DFT results

Calculations on the band of the antisymmetric C-H stretch of CH3 bonded to N (the lower in wavenumber of 2 such; one mode per cell) at the reacting site after the step O-H* + SiMe3(NMe2) → O-SiMe2(NMe2)* + CH4 on amorphous SiO2 with 4.1 OH per nm² (1.5 nm² cell) with PBEsol (remark: such values missed their lab check in r2SCAN+rVV10; one small patch, and a learned potential made the glass; the product may have lower forms) yield a harmonic frequency of 2996 cm⁻¹.
With RPBE at r2SCAN's lattice, we obtain for interstitial Si in diamond cubic Si (space group Fd-3m) (charge -1, C2v symmetry, local vibrational mode: the only one, mainly a stretch of Si-Si) a harmonic vibrational frequency (64-site supercell, single k-point) of 538 cm⁻¹.
Calculations on the band of the symmetric N-C stretch of CH3 bonded to N (mixed with the rock of CH3 bonded to N; 2 modes per cell) at the reacting site after the step N-H* + HfCp(NMe2)3 → N-Hf(C5H5)(NMe2)2* + HNMe2 on β-Si3N4(0001) (NH2: 6.0 nm⁻², NH: 6.0 nm⁻²) (A_cell = 1.5 nm²) with rev-vdW-DF2 (remark: such values missed their lab check in r2SCAN+rVV10; the product may have lower forms) yield an intensity-weighted mean harmonic frequency of 944 cm⁻¹.
With r²SCAN, we obtain for B on Si's site next to interstitial C in 4H-SiC (space group P63mc) (4H polytype, charge +1, Cs symmetry, local vibrational mode: the highest of 5, shared by the defect's B and C) a harmonic vibrational frequency of 1388 cm⁻¹, a harmonic wavenumber ν̃ with the defect's carbon-12 atom replaced by carbon-13 of 1361 cm⁻¹ and a mode wavenumber in the harmonic approximation (defect B as B-10 rather than B-11) of 1421 cm⁻¹.
With rev-vdW-DF2, we obtain for the band of the antisymmetric C-H stretch of CH3 bonded to Si (6 modes per cell) at the reacting site after the step O-H* + SiMe3(NMe2) → O-SiMe3* + HNMe2 on hydroxylated (-111) surface of monoclinic HfO2 with 2.3 terminal OH/nm² and 2.3 bridging OH/nm² (A_cell = 1.3 nm²) (remark: such values missed their lab check in r2SCAN+rVV10; the product may have lower forms) an intensity-weighted mean harmonic frequency of 3007 cm⁻¹.
With rev-vdW-DF2, we obtain for the band of the rock of CH3 bonded to N (mixed with the antisymmetric deformation of CH3 bonded to N; the highest in wavenumber of 3 such; one mode per cell) at the reacting site after the step O-H* + SiMe2(NMe2)2 → O-SiMe2(NMe2)* + HNMe2 on hydroxylated (0001) surface of α-Al2O3 at a bridging OH coverage of 15.3 nm⁻² (A_cell = 1.4 nm²) (remark: such values missed their lab check in r2SCAN+rVV10; the product may have lower forms) a harmonic frequency of 1252 cm⁻¹.
With r2SCAN+rVV10, we obtain for the band of the umbrella of SiH3 bonded to Ge (one mode per cell) at the reacting site before the step SiH3* → SiH* + H2(g) (at two bonded surface atoms (Ge-SiH3 and Ge-H)) on Ge(110) slab with H atoms on the remaining surface sites (A_cell = 1.4 nm²) a harmonic frequency of 857 cm⁻¹ and a harmonic wavenumber ν̃ of the deuterated analogue (D instead of H) of 634 cm⁻¹.
With RPBE at r2SCAN's lattice, we obtain for S on O's site next to Sn on Zn's site in wurtzite ZnO (space group P63mc) (charge +2, C3v symmetry, local vibrational mode: the highest of 2 found about its light atoms, mainly a stretch of Sn-S, in a phonon gap) (remark: its lab check passed, but had no case like this; further local modes may be missing) a harmonic vibrational frequency of 350 cm⁻¹.